HfNBr [Pmmn] by derived from G0W0 with the Bethe-Salpeter equation (from r2SCAN) -> calculated distance of the optical gap E_opt from 2.1 eV 1.08 eV